{"compound": "TaN(100) (cubic, clean, distorted)", "system": "surface Ta atom (bonded to 5 N, and to C of the adsorbate; 0.6 Å below the adsorbate-free surface's top heavy atom) beside intact adsorbed pyridine, coverage = 0.65/nm2", "method": "r2SCAN+rVV10", "remark": "the thin slab distorts; the surface is metastable, as it has a lower form", "minimum Ta–N bond length [Å]": 2.17, "longest Ta–N bond [Å]": 2.28, "Ta–C(ads) bond length [Å]": 2.32}